Computed values

DFT (r2SCAN) predicts that La3Ni2N3SbP in Cmcm, #63 has an average DOS within approximately ±0.4 eV of the Fermi level of 0.315 states/eV per atom and a formation energy referenced to the I4/mmm phases of La3Ni2N3P2 and La3Ni2N3Sb2 of 12.80 meV atom⁻¹.

DFT (r2SCAN) predicts that the (110) surface of Ag4Zn2Ga5 in C2/m (8.7 Å film) has a workfunction of 4.23 eV.

MS1 predicts that a (100)-oriented Ruddlesden-Popper dibarium stannate surface (8.3-Å-thick slab) has an ionisation energy of 4.11 eV.

DFT-LDA predicts that a film, in (10-10) orientation, of Hf6Sb2As (thickness: approx. 13 Å, indexing: ordered cell, substitution: Nb for outermost Hf) has an average DOS within approximately ±0.2 eV of the Fermi level of 0.754 states/eV per atom.